First-principles data

Ge(111), with one H on each top Ge atom, etch step (*Ge)GeH2F → *GeH + GeHF(g) (GeHF leaving), 1.25 nm² cell; transition-state theory on HSE06-D3(BJ)//r2SCAN+rVV10 with a ωB97M-V cluster correction (remark: r2SCAN+rVV10 missed its lab check on barriers); log₁₀ k at 25 °C (barrier crossing, k in s⁻¹): -16.1; log₁₀ k at 250 °C (barrier crossing, k in s⁻¹): -3.6; log₁₀ k at 600 °C (barrier crossing, k in s⁻¹): 3.1
SiO2(101) (α-cristobalite, 4.9 NH2/nm²), reaction N-H* + GaMe3 → N-GaMe2* + CH4 (first ligand exchange), simulation cell of area 1.63 nm²; transition-state theory on RPBE//r2SCAN+rVV10 (remark: r2SCAN+rVV10 missed its lab check on barriers; the surface is metastable, as it has a lower form); common logarithm of the rate coefficient in s⁻¹ for reaction from the adsorbed state at T = 300 °C: 1.2